DFT results

[DFT-PBEsol] MoW₂Ge₃Si₃ (No. 8), +1.5% strain along [001], no Poisson relaxation: density of states within about 0.2 eV of the Fermi level = 0.158 states/eV per atom, energy relative to the unstrained cell = 4.265 meV/atom, uniaxial stress, positive in tension = 6.380 GPa
[DFT-PBE] HfTiO4 (Pnc2), -1.2% biaxial strain in the (001) plane: hole mass (harmonic mean over directions) = 1.417 m_e, energy relative to the unstrained cell = 3.662 meV/atom, mean in-plane stress, positive in tension = -3.999 GPa
[DFT-PBEsol] TiSnSr₂O₆ (No. 123): energy of formation = -2.75 eV/atom
[r²SCAN+D3(BJ)] WTaS₂Te₂ (No. 8), ε_[010] = +2%, uniaxial: density of states within about 0.2 eV of the Fermi level = 0.537 states/eV per atom, energy relative to the unstrained cell = 4.131 meV/atom, uniaxial stress, positive in tension = 3.083 GPa